DFT results

| formula | symmetry | case | theory | remark | E_surf [J/m^2] | expt. |
|---|---|---|---|---|---|---|
| Ag2 Ca1 Ge1 S4 | I222 | (100)-oriented surface, 13.5 Å film | r2SCAN | - | 0.27 | - |
| As2 K2 Pb1 Sn1 | P3m1 | (11-20)-oriented surface, 10.5 Å film | r2SCAN | - | 0.46 | - |
| O6 Sc1 Ta1 Zr1 | P4_2nm | (100)-oriented surface, 9.6 Å film | LDA | doubtful: it includes the strain energy of another functional's geometry | 1.41 | - |
| Au1 S4 V2 | Imm2 | (100)-oriented surface, 6.3 Å film | r2SCAN+rVV10 | - | 1.19 | - |
| Co1 Cu5 Sn6 | R-3 | (11-20)-oriented surface, 10.6 Å film | BEEF-vdW | doubtful: it includes the strain energy of another functional's geometry | 0.88 | - |
| Au1 Cs1 Te3 U1 | Cmcm | (110)-oriented surface, 4.2 Å film | PET-OMat-S (machine-learned potential) | - | 0.37 | - |
| Ag2 Al1 Ga1 Y1 | P4/nmm | (100)-oriented surface, 4.1 Å film | PET-OMAD-S (machine-learned potential) | - | 1.23 | - |
| Ba6O5F | C2/m | (010) surface, 5.8 Å film | HISS | doubtful: it includes the strain energy of another functional's geometry | 1.13 | - |
| As2 Ca2 Ra1 | P-3m1 | (10-11)-oriented surface, 11.2 Å film | PBEsol | - | 0.45 | - |
| Au5 Cu4 Ga2 | C2/m | (100)-oriented surface, 8.5 Å film | PBEsol | - | 1.32 | - |
| Co2 Si2 Y1 | I4/mmm | (100)-oriented surface, 11.5 Å film | HISS | doubtful: it includes the strain energy of another functional's geometry | 2.67 | - |
| B3 Ta1 V1 | Cmcm | (001)-oriented surface, 4.6 Å film | PET-MAD-S 1.6 (machine-learned potential) | - | 3.44 | - |
| BaAg | Pnma | (010) surface, 4.9 Å film | PET-OMAD-S (machine-learned potential) | - | 0.41 | - |
| NaHgPS4 | I-4 | (100) surface, 15.9 Å film | HSE06 | doubtful: it includes the strain energy of another functional's geometry | 0.08 | - |
| Ru2 V3 W1 | Cmmm | (010)-oriented surface, 12.7 Å film | PBEsol | - | 3.19 | - |
| Br1 Cs1 Hg1 I2 | P2_1/m | (010)-oriented surface, 13.4 Å film | LDA | doubtful: it includes the strain energy of another functional's geometry | 0.10 | - |
| Ca1 Ga1 Ge1 Rh2 | I4mm | (100)-oriented surface, 6.2 Å film | r2SCAN | - | 1.59 | - |
| O4 Sr1 Te1 | P2/c | (010)-oriented surface, 12.1 Å film | PBEsol | - | 0.44 | - |
| Ba5Sr4Mg | P4/mmm | (110) surface, 12.3 Å film | LDA | doubtful: it includes the strain energy of another functional's geometry | 0.38 | - |
| Br1 H1 O1 Sr1 | P6_3mc | (11-20)-oriented surface, 10.4 Å film | r2SCAN+D3(BJ) | - | 0.54 | - |
| Gd2S3-type Y2O3 | - | (001)-oriented surface, 19.2 Å film | HSE06 | - | 1.88 | Y2O3 (cubic, Ia-3): mean surface energy 1.66 J/m² (surface enthalpy) |
| CoNi4 | I4/m | (110) surface, 7.8 Å film | HSE06 | doubtful: it includes the strain energy of another functional's geometry | 2.06 | - |
| Sb2 Sc1 Y1 | P-3m1 | (10-10)-oriented surface, 14.5 Å film | HSEsol | doubtful: it includes the strain energy of another functional's geometry | 0.95 | - |
| Zr2MoSi6 | C222 | (001) surface, 13.4 Å film | HSE06 | doubtful: it includes the strain energy of another functional's geometry | 1.82 | - |